clean (110) GaP, reaction H2O(g) → OH* + H* (dissociative adsorption; OH goes to the Ga atom and H to the P atom) at two bonded surface atoms (bare Ga and bare P), 1.25 nm² supercell
functional: r²SCAN+rVV10
saddle-point distance R(O···Ga) of the bond formed in the reaction: 1.93 angstrom
saddle-point distance R(H···P) of the bond formed in the reaction: 1.58 angstrom
saddle-point distance R(O···H) of the bond broken in the reaction: 1.49 angstrom
transition-state ν_imag (lower bound): 1063 cm⁻¹